Within a mean-field microkinetic model on r2SCAN+rVV10//rev-vdW-DF2 (worse than guessing on published processes), thermal atomic layer deposition of Mo on Mo(110) using MoF6 and 1,3-cyclohexadiene (doses: 10 Pa for 2 s then 100 Pa for 10 s, with 5 s purges, chd: 1,3-cyclohexadiene) (remark: this model missed its lab check; no growth of Mo, with solid MoF3 favoured; that may be false, as this functional puts deposition too far uphill) is found to have a net GPC (Mo, 100 °C) of 0.00 atoms/nm², a net GPC (Mo, 200 °C) of 0.00 atoms/nm², a net GPC (Mo, 300 °C) of 0.00 atoms/nm² and a net GPC (Mo, 400 °C) of 0.00 atoms/nm².